First-principles data

Q: What does DFT-r2SCAN give for Nd2Fe4Ir13 (space group R3m)?
A: The enthalpy of formation is -0.26 eV atom⁻¹.

Task: estimate the vdW-DF-cx result for monoclinic Tl$_2$ZrO$_3$ (space group P2$_1$/m, monoclinic).
Answer: enthalpy of formation -2.04 eV atom⁻¹

Task: estimate the DFT-r2SCAN result for Tb2Ni2Al (space group Immm).
Answer: enthalpy of formation -0.54 eV atom⁻¹

Task: estimate the r²SCAN+rVV10 result for orthorhombic GdCoAl$_5$ (space group Cmcm, orthorhombic).
Answer: enthalpy of formation -0.20 eV atom⁻¹

Task: estimate the r²SCAN+rVV10 result for triclinic Pd$_4$Te$_3$Br$_4$ (space group P$\bar{1}$, triclinic).
Answer: enthalpy of formation -0.42 eV atom⁻¹

Task: estimate the DFT-r2SCAN result for hexagonal GdScO$_3$ (space group P6$_3$cm, hexagonal).
Answer: enthalpy of formation -3.77 eV atom⁻¹

Q: What does r²SCAN+rVV10 give for cubic Na$_6$TlI$_8$ (space group Fm$\bar{3}$m, cubic)?
A: The enthalpy of formation is -1.25 eV atom⁻¹.

Q: What does r²SCANh give for tetragonal KInTe$_2$ (space group I4/mcm, tetragonal)?
A: The enthalpy of formation is -0.93 eV atom⁻¹.